First-principles data

| Crystal | Space group | Case | Theory | Remark | Result |
|---|---|---|---|---|---|
| CHCC adsorbed on Si-terminated CoSi2(111) precovered with 8.1 O per nm² | - | surface cell area 1.12 nm² | rev-vdW-DF2 | the surface itself rearranges; the layer rearranges into a lower form than its reference; an adsorbed state may be short-lived; the layer has a lower arrangement that the search missed; the search may have missed a lower arrangement of the layer; may include a further rebuilding of the surface | total net Bader charge summed over the adsorbate atoms -1.62 e; work function change upon adsorption, ΔΦ -0.14 eV; maximum harmonic vibrational wavenumber of the adsorbate 3060 cm^-1 |
| gaseous CoI(CO)2 | - | name: dicarbonyliodocobalt | ωB97M-V//ωB97X-D3(BJ) | spin-contaminated; lacks the spin-orbit correction | I 5p character of the vertically ionized orbital 83 %; Co 3d character of the vertically ionized orbital 13 %; rms radius of the hole orbital for vertical ionization 1.7 Å |
| polar orthorhombic (Pca21) ZrO2 with Gd on 12.5% of the cation sites and Nb on 12.5% of the cation sites | - | stress-free, one quasi-random Zr24Gd4Nb4O64 cell, lowest unconstrained path found for polarization reversal in 32 formula units | HSE06 on r2SCAN+rVV10 geometries | not checked against measurements; the saddle is unconfirmed | ferroelectric switching barrier 0.1 meV per formula unit |
| cubic Cu | Fm-3m | relaxed [100] tensile loading at a fixed hydrostatic pressure of 4 GPa, with the pressurized crystal as the stress and strain reference | DFT (PBEsol) | not checked against measurements; in r2SCAN an instability sets in before the peak | theoretical tensile strength, taken at the first true-stress peak 33.4 GPa; critical engineering strain εc at peak tensile stress 40 % |
| monoclinic HfO2 | - | C_i center, total magnetization (μB): 1 for q = +3, 0 for q = +2, metastable minimum for q = +3 | HISS | one charge is never the lowest (negative U) | mass-weighted atomic displacement between the relaxed +3 and +2 charge states 3.08 amu^½ Å; maximum ionic displacement between the +3 and +2 charge states 0.20 Å |
| interstitial H at the Σ5 (210)[001] symmetric tilt grain boundary in CsCl-type RuAl | - | 0.84 solute atoms per nm² | LAK + Landauer transport | the same calculation in r2SCAN missed its lab check on pure metals' clean boundaries; may not be converged | increase in resistance-area product over the clean boundary 0.15 fΩ m²; RA 2.10 fΩ m²; mean electron reflectance 73.6 %; Landauer G/A 0.3505 ×10¹⁵ S/m² |
| the transition state of the gas-phase reaction MoO2Br2 + SiH3OH → MoO(OSiH3)(OH)Br2 | - | singlet path; second reactant: a molecular model of a lone silanol, in its smallest model; surface modeled: silica | ωB97X-D3(BJ) | - | modulus of the imaginary frequency ω‡ 1414 cm^-1; q_Hirshfeld (first reactant fragment) 0.05 e |
| first transition state in the aqueous cleavage of the Si-O bond of Si(OH)2F-OSiH3 (a cluster model of SiO2) by water (helped by NH4⁺) | - | 3 further explicit waters, etchant at 1 mol/L, associative path; at this point: Si-O forms | ωB97M-V/SMD//B3LYP-D4 | - | Si-O Wiberg bond order (bond to the leaving group) 0.72; IAO partial charge of the central Si 1.95 e; net atomic charge of the leaving O from IAO population analysis -1.02 e; Wiberg index for the partially formed Si-O bond 0.21 |
| Al2O3 on InGaZnO4 (both amorphous) | - | O atom (bonded to 1 Ga at 1.85 Å and 2 Zn at 1.90 to 1.95 Å; 4.6 Å from the defect's centre; 1.7 Å into the amorphous InGaZnO4 from the interface) at an O vacancy with added N (charge -1; 2.5 Å into the amorphous InGaZnO4 from the interface) in a stack | PBEsol ΔSCF on HSE06 geometries | atoms' shifts narrowly missed their lab check; one small model of the interface; includes a wider rearrangement of the stack | O 1s binding energy shift relative to the average inside the defect-free amorphous InGaZnO4 -0.65 eV; initial-state contribution to the O 1s core-level shift relative to the mean line position inside defect-free amorphous InGaZnO4 -0.88 eV; O 1s final-state shift, referenced to the mean peak position in the interior of the pristine amorphous InGaZnO4 0.23 eV |
| Mo–Hf pair (neutral atoms, isolated) | - | lowest state found, impact parameter b = 0, vs. Ecm | scalar-relativistic ωB97M-V | not checked against measurements; lacks spin-orbit coupling, which matters here | distance of closest approach at 1 eV 1.790 Å; distance of closest approach at 3 eV 1.710 Å; distance of closest approach at 10 eV 1.556 Å; distance of closest approach at 30 eV 1.374 Å; distance of closest approach at 100 eV 1.145 Å |
| Si(100)-2×1 surface saturated with H–Si–Si–OH dimers, all oriented the same way within a row | - | Si atom (in C3H9Si; bonded to 3 C, and to O of the surface) of the adsorbed product of the step O-H* + SiMe3(NMe2) → O-SiMe3* + HNMe2, areal coverage of 0.85 per square nanometer | HSE06 ΔSCF on r2SCAN+rVV10 geometries | not checked against measurements; the product may have lower forms | binding-energy shift ΔEB of the Si 2p3/2 level from that of Si bound to N and 3 C in gaseous (CH3)3SiN(CH3)2 -0.50 eV |
| orthorhombic Ga5Zr3 | Cmcm | r2SCAN-relaxed structure, b < a < c | HSE06 hybrid DFT | - | ballistic-limit conductance per cross-sectional area, current crossing the (111) plane 0.316 ×10¹⁵ S/m² |
| elementary step CH3CH(CH3)OH* → CH3CH(CH2)OH* + H* on F-covered Ir(111) with 11.6 preadsorbed F atoms per nm² | - | surface cell area 1.03 nm² | harmonic transition-state theory on r2SCAN+rVV10//rev-vdW-DF2 | the same calculation in rev-vdW-DF2 missed its lab check on clean surfaces' barriers; any barrier to entering the layer is left out; may be too fast, as any rise to the separated fragments isn't counted | decadic logarithm of the reactive sticking coefficient at 300 °C in the absence of blocking by the layer 0.0 |
| vitreous HfSiO4 | - | reaction Hf-O + H2 → Hf-H + H-O of one molecule with one Hf-O bond, minimum over the sampled bonds of this type | rev-vdW-DF2 on r2SCAN+rVV10 geometries | barely checked against measurements; a learned potential made the glass; probably about 0.2 eV too low, to judge by coupled cluster on molecules; the search is unsure in glasses with a metal; the attacked bond doesn't fully break | ETS (vs. free gas + empty glass) 1.00 eV |
| CH2NC/Ni(111) | - | - | rev-vdW-DF2 | - | d_min(C–Ni), adsorbate C to surface Ni 1.87 Å; longest C–N bond in the adsorbed species 1.31 Å; longest C–H bond in the adsorbed species 1.10 Å |
| beta-Si3N4 | - | V_N center, N sublattice position coordinated by 3 Si atoms, mean separation 1.73 Å, total spin magnetization 0 μB (charge state +1), 1 μB (charge state 0) | HSE06 hybrid DFT | the carrier changes its orbital on the way; from an extrapolated curve; such barriers missed their lab check, and real ones can be far lower | classical barrier to electron trapping by the defect in charge state +1, from configuration-coordinate curves 0.65 eV |
| reaction 1/2 [RuCl2(CO)3]2(g) → Ru(s) + Cl2(g) + 3 CO(g) | - | - | rev-vdW-DF2 | this method missed its lab check, putting depositions too far uphill | electronic energy change of the reaction, ΔE 4.89 eV; ΔrG at 200 °C, pi = 1 bar for every gas 2.25 eV; ΔrG at 300 °C, pi = 1 bar for every gas 1.75 eV; ΔrG at 400 °C, pi = 1 bar for every gas 1.25 eV |
| N on S's site in free-standing monolayer WS2 (2H) under 4% biaxial tension | - | - | HSE06 hybrid DFT | a lower bound, as the guest's own compounds aren't counted; not checked against measurements | neutral-state formation energy, W-rich, relative to N2 gas for N 1.02 eV; neutral-state formation energy, S-rich, relative to N2 gas for N 2.31 eV |
| single Na adatom on a free-standing pristine 1H-WSe2 monolayer | - | - | rev-vdW-DF2 on r2SCAN+rVV10 geometries | the same calculation in r2SCAN+rVV10 missed its lab check | maximum binding energy over all sites, relative to the free atom (positive = bound) 0.52 eV; energy at the penetration transition state, referenced to the free atom 5.53 eV |
| t-phase ZrO2 (space group P42/nmc) with 3.12 cation% Zn and 3.12 cation% Mo | - | zero stress, one Zr30ZnMoO64 special quasirandom structure (SQS) | r2SCAN+rVV10 | - | mass density ρ 6.060 g cm⁻³; effective polar phonon wavenumber 218 cm^-1 |
| amorphous In-Ga-Zn oxide (In:Ga:Zn = 1:3:6) | - | Zn atom (bonded to 4 O; 2.35 Å from the defect) at interstitial H (charge -1; as a hydroxyl; nearest metals Zn at 2.4 Å, Zn at 2.4 Å, Zn at 2.6 Å, Zn at 2.7 Å and In at 2.7 Å) | LAK on r2SCAN geometries | such values missed their lab check; a learned potential made the glass; it may ionize in a larger cell; metals trap two of the electrons, and in HSE06 such forms are almost never as stable as charge +1 | zinc-67 quadrupolar coupling C_Q 10.6 MHz |
| BSG (Si30B8O72, B:Si = 4:15) | - | one H2 molecule, most stable site in a single supercell, center 2.95 Å from the nearest unperturbed host atom, shortest guest–host distance d(H–O) = 2.78 Å | PBE0-D3(BJ) on r2SCAN+rVV10 geometries | not checked against measurements; the glass is a bond-switching model | dissolution energy (referenced to the free gas, negative if favorable) -0.15 eV |
| one Mo atom on a free-standing trigonal-prismatic (1H) MoSe2 monolayer with two adjacent Se top-bottom pairs missing | - | - | r2SCAN+rVV10 | not checked against measurements; leaving the opening costs more | activation energy for penetration of the sheet from the site where it lands 0.92 eV |
| silanol-terminated SiO2 (α-cristobalite, (101) face) with 4.9 single ≡Si–OH sites per nm² | - | C atom (in C7H15N2, which has no bond to the surface; bonded to N and 2 C; one of 2 alike) of reacted N,N'-dimethyl-2,4-pentanediimine (enamine) (turned into C7H15N2 (with H from the slab, with no bond to the surface)), areal coverage of 0.61 per square nanometer | PBEsol ΔSCF on r2SCAN+rVV10 geometries | not checked against measurements; other products may be lower | core-level C 1s binding-energy shift (relative to C bonded to N and 2 C in gaseous Hnacnac, 1.34, 1.38 and 1.50 Å from its heavy neighbours) 1.16 eV |
| Cl⁺ fragment ion production via e⁻ + TaCl(NH2) → Ta(NH2) + Cl⁺ + 2e⁻ in the gas phase | - | - | CCSD(T)//ωB97X-D3(BJ) | not checked against measurements; a ground state's spin is unsure | thermochemical threshold at 0 K 17.85 eV |
| wurtzite Al0.75Sc0.25N with Mg on 6.25% of the cation sites and compensating vacancies on 2.08% of the N sites | - | stress-free, one quasi-random Al33Sc12Mg3N47 cell | r2SCAN+rVV10 | - | (Z*11 + Z*22)/2 of N, mean, with axis 3 along c -2.70 e; mean transverse (Born) effective charge Z*T of N for displacement and polarization along c -2.86 e |
| NaCu4Sb2 | R-3m | r2SCAN structure | LAK + Boltzmann transport with a constant mean free path | the same calculation in r2SCAN missed its lab check; the mean Hall coefficient's sign depends on the scattering that is assumed; so anisotropic that a polycrystal's value can lie far from the mean; numerically unsure, as it hardly conducts in one direction | ordinary Hall coefficient for B ∥ a and ωcτ ≪ 1 at 295 K (RH < 0 for electrons) 18.5 ×10⁻¹⁰ m³/C; ordinary part of the weak-field Hall coefficient at 295 K for H//c (RH < 0 if electron-like) 5.21 ×10⁻¹⁰ m³/C; orientationally averaged weak-field ordinary Hall coefficient at 295 K 14.1 ×10⁻¹⁰ m³/C |
| gaseous Sn(tBu)⁺ | - | singlet, cation of: (tert-butyl)tin | ωB97X-D3(BJ) | - | Sn(center)–C(ligand) distance 2.120 Å |
| D022-Ga3Ti | I4/mmm | - | r2SCAN + spin-orbit coupling | not checked against measurements | ballistic-limit conductance per cross-sectional area, current crossing the (001) plane 0.496 ×10¹⁵ S/m²; ballistic-limit conductance per cross-sectional area, current crossing the (100) plane 0.548 ×10¹⁵ S/m²; ballistic-limit conductance per cross-sectional area, current crossing the (110) plane 0.499 ×10¹⁵ S/m²; ballistic-limit conductance per cross-sectional area, current crossing the (101) plane 0.549 ×10¹⁵ S/m²; ballistic-limit conductance per cross-sectional area, current crossing the (111) plane 0.505 ×10¹⁵ S/m²; orientation-averaged ballistic conductance per unit area 0.525 ×10¹⁵ S/m² |
| SiCl(CH3)2* dissociation to Si(CH3)2* + Cl* at the (110) surface of tungsten | - | - | harmonic transition-state theory on rev-vdW-DF2 | this method missed its lab check on barriers | base-10 logarithm of the forward reaction rate constant in s⁻¹ at 200 °C 12.2; base-10 logarithm of the forward reaction rate constant in s⁻¹ at 300 °C 12.3; base-10 logarithm of the forward reaction rate constant in s⁻¹ at 400 °C 12.3; log10 of the site-normalized backward rate constant in s⁻¹ at unit coverages, 300 °C 5.7 |
| zinc-blende ZnSe | F-43m | interstitial H, in its lowest form at each charge | HSE06 hybrid DFT | it may have changed its form; not checked against measurements | ε(+1/-1) − E_VBM at -2% (001) biaxial strain, lowest-energy orientation 1.666 eV |
| zinc-blende GaAs | F-43m | La on Ga's site, neutral, La relaxed off the site | HSE06 hybrid DFT | from a small supercell, whose images affect the defect strongly | d(La–As) for the 3 closest As neighboring La or its starting site 2.77 Å; lanthanum–arsenic separation for the 4th closest As in the combined coordination environment of La and its unrelaxed site 3.16 Å |